crystal & symmetry & system & theory & remark & calculated E$_g$ without the fault [eV] \\
\hline
AlN (aluminium nitride) & P6$_3$mc & I1-type BSF on (0001), ε$_{zz}$ = −3% (z ∥ plane normal), enthalpy at the corresponding fixed σ$_{zz}$, repeat distance 51 Å & DFT-r2SCAN & not checked against measurements & 4.996 \\